Calculated properties

| crystal | space group | theory | result |
|---|---|---|---|
| Pd3Bi4 | C2/m, #12 | r2SCAN | B0 84 GPa |
| BiZrCl2 | P-1, #2 | HSE06 | calculated energy band gap 0.78 eV |
| HfFeIr | Imma, #74 | r2SCAN | atomic volume 15.6 A^3/atom |
| La4ON2 | R-3m, #166 | r²SCAN+rVV10 | width of the hyperbolic frequency range 0.00 eV; average interband ε₂ between 800 and 2500 nm 27 |
| Bi2SbSe4 | C2/m, #12 | r²SCAN+rVV10 | reflectance (λ = 450 nm) 54 %; reflectance (λ = 550 nm) 50 %; reflectance (λ = 633 nm) 47 %; reflectance (λ = 650 nm) 46 % |
| KEuZnS3 | Cmcm | HSE06 | calculated energy band gap 1.02 eV |
| AgCu3Mn4O12 | Im-3, #204 | r²SCAN+U | (Vxx − Vyy)/Vzz at the Mn site 0.00; absolute value of the nuclear quadrupole coupling constant of manganese 1.66 MHz; highest nuclear quadrupole resonance frequency of manganese 0.498 MHz; electric field gradient (EFG) Vzz at oxygen nuclei -7.74 ×10²¹ V/m²; (Vxx − Vyy)/Vzz at the O site 0.88; absolute value of the nuclear quadrupole coupling constant of oxygen 4.79 MHz |
| thulium antimonide | Pm-3m, #221 | r²SCAN+rVV10 | total DOS at the Fermi energy calculated with SOC 0.39 per eV per atom |